Simulation summary

At the HSE06 on r²SCAN geometries level, an Cu atom inserted into amorphous SiOCN containing 11% H (charge -1, Fermi level at mid-gap, mean over cells' lowest sites) (remark: not checked against measurements; the glass is a bond-switching model) shows a solution energy (against a free Cu atom) of -0.81 eV. At the DFT (r2SCAN) level, Pt_N in TiN [Fm-3m] (remark: not checked against measurements) shows a solution energy (against bulk Pt and N2) of 7.08 eV. At the r²SCAN on r²SCAN+rVV10 geometries level, one NO molecule in amorphous SiO2 (at one cell's lowest site, centred 3.19 Å from the nearest atom of the undisturbed glass, closest contact N to O 2.97 Å) (remark: not checked against measurements; a learned potential made the glass; the search can miss sites where the gas takes an electron or reacts) shows a solution energy (from the free gas, negative if bound) of -0.13 eV. At the DFT (r2SCAN) level, Al interstitial in a-Ga2O3 (charge +3, Fermi level at mid-gap, mean over cells' lowest sites) (remark: not checked against measurements; a learned potential made the glass) shows a solution energy (against bulk Al) of -6.22 eV and a solution energy (against a free Al atom) of -9.81 eV. According to RPBE on r²SCAN geometries, an extra W atom in amorphous Ti35Al15N50 (relaxed from the largest voids, mean over sites) (remark: not checked against measurements; a learned potential made the glass) has a solution energy (against bulk W) of 1.94 eV. At the DFT (r2SCAN) level, C_i in Al2Pt [Fm-3m] (most stable site, C next to 1 Pt and 4 Al, host Pt displaced off the lattice sites, C taken from CH4 with release of H2) (remark: not checked against measurements; a lower, broken-up form of the interstitial isn't counted) shows a solution energy (without zero-point energy) of 4.07 eV and a solution energy (with zero-point energy) of 3.51 eV. At the DFT (r2SCAN) level, the bound Br–vacancy pair, with the vacancy on the Al site, in AlNi [Pm-3m] (Br next to 8 Ni and 6 Al, including the vacancy's formation, Br taken from HBr with release of H2, removed Al referred to the pure element) (remark: not checked against measurements) shows a solution energy (without zero-point energy) of 5.12 eV and a solution energy (with zero-point energy) of 5.11 eV. At the PBE0-D3(BJ) on r²SCAN+rVV10 geometries level, one NH3 molecule in amorphous silicon oxycarbide with 9% C and no H (modelled as Si42C10O64) (at one cell's lowest site, centred 2.42 Å from the nearest atom of the undisturbed glass, closest contact N to Si 2.03 Å) (remark: not checked against measurements; the glass is a bond-switching model; for the intact gas, which may also react with the glass) shows a solution energy (from the free gas, negative if bound) of -0.75 eV. At the r²SCAN on r²SCAN+rVV10 geometries level, one NO molecule in amorphous hydrogenated silicon carbonitride (a-SiCN:H) containing 39 at.% hydrogen (Si36N22C28H54 model) (at one cell's lowest site, centred 2.31 Å from the nearest atom of the undisturbed glass, closest contact N to H 2.27 Å) (remark: not checked against measurements; the glass is a bond-switching model; the search can miss sites where the gas takes an electron or reacts) shows a solution energy (from the free gas, negative if bound) of -0.05 eV. At the r²SCAN+rVV10 level, one Ne atom in hydrogenated amorphous silicon (a-Si:H) containing 10% hydrogen (H12Si108 supercell) (at one cell's lowest site, centred 2.27 Å from the nearest atom of the undisturbed glass, closest contact Ne to H 2.35 Å) (remark: not checked against measurements; a learned potential made the glass) shows a solution energy (from the free gas, negative if bound) of -0.06 eV and a zero-point correction to the solution energy of 0.01 eV. At the DFT (r2SCAN) level, Cu_i in Mo2C [Pbcn] (remark: not checked against measurements) shows a solution energy (against bulk Cu) of 3.86 eV. At the RPBE on r²SCAN geometries level, Rh interstitial in a-TaN (relaxed from the largest voids, mean over sites) (remark: not checked against measurements; a learned potential made the glass) shows a solution energy (against bulk Rh) of 0.50 eV.